Simulation summary

1. Rb2ZrO3 (Cmcm), ion: Bi3+: r2SCAN with spin-orbit coupling, ΔSCF ΔE_Stokes(Bi³⁺) 1.34 eV